Crystal & Space group & System & Method & Remark & ²⁷Al Fermi contact coupling A$_{iso}$ [MHz] & ²⁷Al anisotropic hyperfine constant b (A∥ = a + 2b) [MHz] \\
\hline
w-aluminum nitride & - & W-for-Al substitution, charge +2, spin 1/2, about Cs symmetry, nucleus: Al with 4 N at 1.86 to 1.95 Å, 3.21 Å from the atom with the most spin, mean of 2 alike & PBEsol on HSE06 geometries & the isotropic part lacks core polarization & 10.9 & 1.18 \\
alpha-Al2O3 & R-3c & Ga on Al's site next to a vacancy of O, charge -1, spin 1/2, about C1 symmetry, nucleus: Al with 5 O at 1.79 to 2.09 Å, 2.51 Å from the atom with the most spin & PBEsol on HSE06 geometries & the isotropic part lacks core polarization & 277 & 13.0 \\